Computed values

aqueous oxidation of the Si-H bond of SiH₂(GeH₃)-H (a SiGe cluster model) by H₂O₂ with HCl, 3 more explicit waters, c(etchant) = 1 mol/L, etchant preassembled, oxidation in one step by B3LYP-D4/C-PCM (remark: this method missed its lab check) → Gibbs free energy increase at 25 °C between the two points that define the ωB97M-V barrier 114.4 kJ mol⁻¹
F⁻-mediated Si–Si scission of Si(OH)₃-Si(SiH₃)(GeH₃)₂ (a cluster representing SiGe) in aqueous medium, 3 additional explicit H₂O, etchant at 1 mol L⁻¹, associative reaction path by B3LYP-D4/C-PCM (remark: this method missed its lab check) → Gibbs free energy increase at 25 °C between the two points that define the ωB97M-V barrier 53.6 kJ mol⁻¹
Si-O bond breaking by H₃PO₄(aq) in SiO₂ modeled as a Si(OH)₃-OSi(OH)₃ cluster, 2 additional explicit H₂O, etchant at 1 mol L⁻¹, associative reaction path by B3LYP-D4/C-PCM (remark: this method missed its lab check) → Gibbs free energy increase at 25 °C between the two points that define the ωB97M-V barrier 63.9 kJ mol⁻¹
the aqueous cleavage of the Zr-N bond of Zr(OH)3-NHZr(OH)3 (a cluster model of the oxidised surface of a nitride of Zr) by OH⁻, 3 further explicit waters, etchant at 1 mol/L, hydrolysis by B3LYP-D4/C-PCM (remark: this method missed its lab check; the metal has fewer neighbors than in many solids, so may react far more easily than its film; the metal may hold too few waters; ωB97M-V's barriers on metals are below measured ones; forms with a further bridge, which can be much lower, were left out) → Gibbs free energy increase at 25 °C between the two points that define the ωB97M-V barrier 55.9 kJ mol⁻¹
aqueous-phase reaction of HF₂⁻ and NH₄⁺ with the silicon cluster model SiH(OH)₂-SiH₃ that breaks the Si–Si bond, microsolvated by 3 additional H2O, c(preassociated etchant) = 1 mol/L, associative path by B3LYP-D4/C-PCM (remark: this method missed its lab check) → Gibbs free energy increase at 25 °C between the two points that define the ωB97M-V barrier 74.1 kJ mol⁻¹
Si-H bond oxidation by H₂O₂ together with HF in water, with the Si(SiH₃)F₂-H cluster representing silicon, microsolvated by 3 additional waters, 1 M etchant with its components preassociated, oxidation via a stepwise route by B3LYP-D4/C-PCM (remark: this method missed its lab check) → Gibbs free energy increase at 25 °C between the two points that define the ωB97M-V barrier 75.2 kJ mol⁻¹
wet-etch step in which aqueous OH⁻ breaks the Ge-O bond of the SiGe oxide model Ge(OH)₃-OSiH₃, 6 additional explicit H₂O, etchant at 1 mol L⁻¹, associative reaction path by B3LYP-D4/C-PCM (remark: this method missed its lab check) → Gibbs free energy increase at 25 °C between the two points that define the ωB97M-V barrier 28.6 kJ mol⁻¹
the aqueous oxidation of the Si-Si bond of SiH2F-SiH3 (a cluster model of silicon) by H2SO5, 3 further explicit waters, etchant at 1 mol/L, its parts already together, multistep oxidation by B3LYP-D4/C-PCM (remark: this method missed its lab check) → Gibbs free energy increase at 25 °C between the two points that define the ωB97M-V barrier 78.5 kJ mol⁻¹